Simulation summary

Q: What does PBE0-D3(BJ)//ωB97X-D3(BJ) give for the gas-phase dissociative electron attachment e⁻ + HfF4(PMe3) → HfF3(PMe3) + F⁻ (remark: not checked against measurements)?
A: The thermochemical threshold energy at 0 K is 3.56 eV.

Q: What does binary-encounter-Bethe (BEB) theory on Hartree-Fock orbitals with an ωB97M-V threshold give for gaseous SiH2Ph (name: dihydrido(phenyl)silicon) (remark: not checked against measurements)?
A: The total electron-impact ionization cross section at 8 eV is 0.109 Å², the total electron-impact ionization cross section at 10 eV is 0.515 Å², the total electron-impact ionization cross section at 12 eV is 1.41 Å², the total electron-impact ionization cross section at 15 eV is 3.15 Å², the total electron-impact ionization cross section at 20 eV is 6.59 Å² and the total electron-impact ionization cross section at 30 eV is 11.7 Å².

Task: estimate the transition-state theory on optB88-vdW//r2SCAN+rVV10 result for (2,4-dimethylpentadienyl)(ethylcyclopentadienyl)ruthenium adsorbed on a full inhibitor layer of bis(dimethylamino)dimethylsilane (bound by SiMe2(NMe2)2 + H* → SiC4H12N* + C2H7N; 0.7 per nm²) on model SiOCH: methylated a-SiO2, 2.8 Si-CH3 nm⁻², 1.4 OH nm⁻² (1.45 nm² cell) (remark: not checked against measurements; one patch of a glass that a learned potential made; the slab may have a lower form; with estimated vibrations).
Answer: Arrhenius activation energy of molecular desorption (250 °C) 0.86 eV, log10 of the rate constant of molecular desorption in s⁻¹ (150 °C) 8.6, log10 of the rate constant of molecular desorption in s⁻¹ (250 °C) 10.6 and log10 of the rate constant of molecular desorption in s⁻¹ (350 °C) 11.9

Task: estimate the r2SCAN+rVV10 result for an isolated slab with 6 metal-atom layers built from bulk ferroelectric Pca21 HfO2 in the (010) orientation (polar axis c, with 3 H2O taken up on each face per 26 Å² cell) (remark: not checked against measurements; some molecules are loosely bound and turn easily; sensitive to the arrangement of H).
Answer: mean bond length in cation layer 1 (counted from the face with the higher vacuum level) 2.125 Å, mean bond length in cation layer 2 (counted from the face with the higher vacuum level) 2.131 Å, mean bond length in cation layer 3 (counted from the face with the higher vacuum level) 2.132 Å, mean bond length in cation layer 4 (counted from the face with the higher vacuum level) 2.133 Å, mean bond length in cation layer 5 (counted from the face with the higher vacuum level) 2.131 Å and mean bond length in cation layer 6 (counted from the face with the higher vacuum level) 2.125 Å

Q: What does r2SCAN ΔSCF on r2SCAN+rVV10 geometries give for a C atom (in C4H12NSi; bonded to 3 H and C; one of 2 alike) of the adsorbed product of the step Si-H* + SiH2(NEt2)2 → Si-SiH2(NEt2)* + HNEt2 on (2×1)-reconstructed Si(100) surface with each dimer atom capped by one H (coverage 0.85 per nm²) (remark: its lab check passed, but had no case like this; the product may have lower forms)?
A: The core-level C 1s binding energy (from the vacuum level of the adsorbate-free surface, calibrated to one measured line) is 289.44 eV.

Task: estimate the transition-state theory on r2SCAN+rVV10 result for one N2 molecule in amorphous HfSiO4 (at one cell's bottleneck, in a ring of 1 Hf, 5 Si and 6 O atoms, centred 1.87 Å from the nearest atom of the undisturbed glass, closest contact N to O 2.42 Å) (remark: not checked against measurements; a learned potential made the glass; uncertain by an order of magnitude or more; a real film may be far more permeable).
Answer: log10 of the permeability in mol/(m s Pa) (that cell's, dilute gas, 25 °C) -46.1, log10 of the permeability in mol/(m s Pa) (that cell's, dilute gas, 200 °C) -34.7, log10 of the permeability in mol/(m s Pa) (that cell's, dilute gas, 400 °C) -28.9 and log10 of the permeability in mol/(m s Pa) (that cell's, dilute gas, 900 °C) -22.9

Q: What does scalar-relativistic PBE0 give for an isolated pair of neutral Na and As atoms (lowest electronic state found, relative to the separate atoms) (remark: not checked against measurements)?
A: The interaction energy (0.5 Å apart) is 733.5 eV, the interaction energy (0.6 Å apart) is 432.4 eV, the interaction energy (0.7 Å apart) is 258.5 eV, the interaction energy (0.8 Å apart) is 153.5 eV, the interaction energy (0.9 Å apart) is 93.17 eV and the interaction energy (1 Å apart) is 58.54 eV.

Q: What does rev-vdW-DF2 give for the reaction 3 Rh(C2H4)2Cp(g) + 8 SiH2I2(g) → Rh3Si4(s) + 3 CpH(g) + 4 SiI4(g) + 6 C2H4(g) + 13/2 H2(g) (remark: this method missed its lab check, putting depositions too far uphill)?
A: The electronic reaction energy is -4.69 eV, the reaction free energy with each gas at 1 bar (200 °C) is -9.76 eV, the reaction free energy with each gas at 1 bar (300 °C) is -10.74 eV and the reaction free energy with each gas at 1 bar (400 °C) is -11.72 eV.

Q: What does r2SCAN give for an O atom (bonded to 2 In and 2 Zn; 3.14 Å from the defect) at an O vacancy holding two H (charge +2; as one H on metal and a hydroxyl; the missing O was bonded to 3 Zn; nearest metals Zn at 1.8 Å, Zn at 2.2 Å, Zn at 2.5 Å, Zn at 3.2 Å and In at 3.7 Å) in amorphous InGaZnO4 (cooled at 270 K/ps) (remark: such values missed their lab check; a learned potential made the glass)?
A: The quadrupole coupling C_Q of ¹⁷O is -2.12 MHz and the field-gradient asymmetry η is 0.51.

Task: estimate the PBEsol result for polar orthorhombic (Pca21) Hf0.5Zr0.5O2 with La on 6.25% of the cation sites and compensating vacancies on 1.56% of the O sites ((001) film at -2% biaxial strain, one quasi-random Hf15Zr15La2O63 cell, uniform polarization reversal with oxygen crossing the cation planes, through Pbcm) (remark: not checked against measurements).
Answer: switching barrier 129.9 meV per formula unit, energy of the reversed state relative to the start, with the dopants left in place 4.0 meV per formula unit and spontaneous polarization (half the charge switched along c) 64.8 μC/cm²

Q: What does harmonic transition-state theory on RPBE//rev-vdW-DF2 give for the reaction Co(iPr-amd)2* + H* → Co(iPr-amd)* + HiPr-amd* on Co(0001) (HiPr-amd: N,N'-diisopropylacetamidine, iPr-amd: N,N'-diisopropylacetamidinate) (remark: the saddle is only one stage's, and another may be higher; the barrier may be far too high, as the path may not begin at the reactant's lowest pose; DFT didn't follow the whole path)?
A: The log10 of the forward rate constant in s⁻¹ (200 °C, per site at unit coverages) is -23.7, the log10 of the forward rate constant in s⁻¹ (300 °C, per site at unit coverages) is -17.7, the log10 of the forward rate constant in s⁻¹ (400 °C, per site at unit coverages) is -13.4 and the log10 of the backward rate constant in s⁻¹ (300 °C, per site at unit coverages) is -17.9.

Task: estimate the rev-vdW-DF2//r2SCAN+rVV10 result for the etch step (*Ge)2(*GeH)GeH + CF3(g) → (*Ge)2(*GeH)Ge• + CHF3(g) (CF3• taking H) on (2×1)-reconstructed Ge(100) surface with each dimer atom capped by a single H (1.28 nm² cell) (remark: not checked against measurements).
Answer: reaction energy (from the separated reactants to the separated products) -1.61 eV, reaction energy (from the separated reactants to the adsorbed products, before desorption) -1.77 eV and desorption energy of the gaseous product 0.16 eV

Q: What does HSE06 on r2SCAN geometries give for an O atom (bonded to 2 In and 2 Zn; 2.64 Å from the defect) at an O vacancy holding two H (charge 0; as two H on metals; the missing O was bonded to 3 In and 1 Zn; nearest metals Zn at 1.9 Å, In at 2.1 Å, In at 2.2 Å, In at 2.7 Å and Zn at 3.2 Å) in amorphous indium-zinc oxide (1:1 In:Zn) (remark: such values missed their lab check; a learned potential made the glass)?
A: The quadrupole coupling C_Q of ¹⁷O is 2.01 MHz.

Q: What does HSE06 on r2SCAN geometries give for a Ga atom (bonded to 4 O at 1.80 to 1.92 Å) in a-InGaZnO (In:Ga:Zn = 2:2:1) (defect-free, quenched sample 3) (remark: such values missed their lab check; a learned potential made the glass)?
A: The quadrupole coupling C_Q of ⁷¹Ga is 21.3 MHz.

Task: estimate the HSE06 result for missing O atom near the interface of amorphous Al2O3 with amorphous InGaZnO4 (3.2 Å into the amorphous Al2O3 from interface 1, at a site bonded to 4 Al) (remark: one site in one model; one charge is only metastable; the defect moves or rebonds away from this site; a lower structure may be missing; this method missed its lab check; includes rebonding).
Answer: vertical level above valence band of amorphous InGaZnO4 (charge +1 to +2) 1.86 eV and mass-weighted displacement ΔQ between the charge states (+2/+1) 11.6 amu^½ Å

Q: What does LDA give for polar orthorhombic (Pca21) Hf0.5Zr0.5O2 with Ti on 6.25% of the cation sites ((111) film at -2% biaxial strain, one quasi-random Hf15Zr15Ti2O64 cell, uniform polarization reversal through the tetragonal structure) (remark: the same calculation in r2SCAN+rVV10 missed its lab check; real films switch at far lower fields)?
A: The intrinsic coercive field from the path's steepest slope (forward) is 12.4 MV/cm and the intrinsic coercive field from the path's steepest slope (backward) is 10.8 MV/cm.

Q: What does PBE0-D3(BJ) give for the gas-phase reaction Ru(CH2CHCH2)2(cod) → Ru(cod) + CH2CHCH2CH2CHCH2 (cod: 1,5-cyclooctadiene) (remark: the same calculation in ωB97M-V missed its lab check on main-group barriers; the saddle lies below the separated products)?
A: The activation enthalpy at 298 K (one step) is 238.8 kJ/mol and the activation entropy at 298 K and 1 bar (one step) is 10 J/(mol K).

Q: What does optB88-vdW//rev-vdW-DF2 give for the elementary step SiCl4* → SiCl3* + Cl* on Si-terminated MoSi2(10-11) (hexagonal phase) (remark: not checked against measurements)?
A: The reaction energy (each species adsorbed separately) is -0.78 eV.

Q: What does ωB97X-D3(BJ) give for gaseous SnCl2(OH2) (name: aquadichlorotin)?
A: The Hirshfeld charge on the Sn atom is 0.41 e, the Hirshfeld charge on each Cl atom is -0.29 e and the Hirshfeld charge on the aqua ligand is 0.17 e.

Q: What does LAK on r2SCAN+rVV10 geometries give for 2H-WSe2 (P63/mmc) with 12.5% of the W atoms replaced by Nb (2.0×10²¹ cm⁻³) (bulk layered crystal, periodic array of neutral dopants, at the undoped r2SCAN+rVV10 lattice, no spin-orbit coupling) (remark: not checked against measurements)?
A: The Fermi level below the valence band edge (undoped host with as many holes in rigid bands) is 0.466 eV and the density of states at the Fermi level (undoped host with as many holes in rigid bands) is 1.1e+22 per eV per cm³.

Q: What does DLPNO-CCSD(T)/CBS//B3LYP-D4 plus ωB97M-V/SMD solvation give for the aqueous oxidation of the Si-Si bond of SiF3-SiH3 (a cluster model of silicon) by HO2⁻ (3 further explicit waters, etchant at 1 mol/L, multistep oxidation) (remark: this method missed its lab check)?
A: The Gibbs energy of the fifth transition state relative to the separated reactants (Si-O forms, Si-Si breaks, O-O breaks and H transfer, 25 °C) is -24.9 kJ/mol and the Gibbs energy of the product complex relative to the separated reactants (25 °C) is -613.7 kJ/mol.

Q: What does HSE06 on r2SCAN geometries give for an In atom (bonded to 7 O; 3.87 Å from the defect) at an O vacancy holding two H (charge 0; as two H on metals; the missing O was bonded to 1 In and 2 Ga; nearest metals Ga at 1.8 Å, In at 2.2 Å, Ga at 2.5 Å, Ga at 2.9 Å and Ga at 3.5 Å) in amorphous indium-gallium oxide (3:1 In:Ga) (remark: such values missed their lab check, which had only other elements; a learned potential made the glass)?
A: The quadrupole coupling C_Q of ¹¹⁵In is 273 MHz.

Task: estimate the r2SCAN-D4//PBE0-D3(BJ) result for the gas-phase reaction [Ga(vinyl)Cl2]2 → 2 Ga(vinyl)Cl2 (remark: not checked against measurements).
Answer: dissociation enthalpy at 298 K 93.7 kJ/mol

Q: What does r2SCAN+rVV10//rev-vdW-DF2 give for cyclic C(CCH)CHCHCHCH adsorbed on the Mo(110) surface (remark: the same calculation in rev-vdW-DF2 missed its lab check)?
A: The formation energy (against CH4(g) and H2(g)) is 5.88 eV.